DFT results

compound  symmetry  theory  result
YIn3AlN5  Imm2  r2SCAN  bulk modulus B0 144 GPa
InGa₂B₃As₆  P3m1, #156  PET-OMat-S (machine-learned potential)  volume per atom 19.3 Å^3/atom